{"compound": "ordered Ge0.5Sn1.5C3", "space_group": "Cm", "method": "DFT (PBE)", "density of states within about 0.2 eV of the Fermi energy [states/eV per atom]": 0.235}
{"compound": "Ba2FeNbO6", "space_group": "P4/mmm", "system": "+2.4% biaxial strain in the (001) plane", "method": "DFT (PBEsol)", "density of states within about 0.2 eV of the Fermi energy [states/eV per atom]": 0.277, "spin polarisation in the vicinity of the Fermi level [%]": -34.54, "maximum site-projected spin moment [μB]": 3.441, "strain energy [meV per atom]": 13.11, "mean in-plane normal stress in the tension-positive convention [GPa]": 6.554}
{"compound": "MnFeCo3Ni3", "space_group": "R-3m", "system": "+1.6% biaxial strain in the (0001) plane, other dimensions held", "method": "r2SCAN meta-GGA", "density of states within about 0.2 eV of the Fermi energy [states/eV per atom]": 0.668, "spin polarisation in the vicinity of the Fermi level [%]": -59.83, "maximum site-projected spin moment [μB]": 3.436}
{"compound": "SnReSe4", "space_group": "P2/m", "system": "at 1.5 GPa", "method": "DFT (PBE)", "density of states within about 0.2 eV of the Fermi energy [states/eV per atom]": 0.633, "maximum site-projected spin moment [μB]": 0.000}